compound & symmetry & system & theory & result \\
\hline
hexagonal CuTi & P-6m2, hexagonal & pressure: 1.5 GPa & WC & density of states within about 0.2 eV of the Fermi energy 1.142 states/eV per atom; mean Fermi speed 2.778 10⁵ m/s \\
monoclinic VTiSiGe & Pm, monoclinic & - & PET-MAD-S 1.6 (machine-learned potential) & volume per atom 14 Å^3/atom \\